DFT results

The reaction WF5* + H2 → WHF4* + HF on methylated a-SiO2 (SiOCH model, 2.8 Si-CH3/nm², 1.4 OH/nm²) after the reaction O-H* + WF6 → O-WF5* + HF (A = 1.45 nm², P = 10 Pa) was studied in transition-state theory on optB88-vdW//r2SCAN+rVV10 (remark: not checked against measurements; one patch of a glass that a learned potential made; the slab may have a lower form), where its Arrhenius activation energy of the reaction from the adsorbed state at 250 °C equals 1.86 eV, its log k (base 10, k in s⁻¹) for the surface reaction from the adsorbed state at 250 °C equals -8.5, its log10 of the reverse rate constant in s⁻¹ at 250 °C equals 9.8 and its base-10 logarithm of the reactive sticking coefficient, 250 °C equals -20.4.